ordered Ge0.25Si0.75 (space group Pm), neutral Si-site vacancy (site 9 of 9), 24-atom cell, Ge-rich; WC (remark: doubtful: it includes the strain energy of another functional's geometry); formation energy E_f 2.93 eV
TiSi5C6 (space group P3m1), neutral Si on the C site (site 3 of 6), 48-atom cell, from the pure elements; PET-OMat-S (machine-learned potential); formation energy E_f 1.04 eV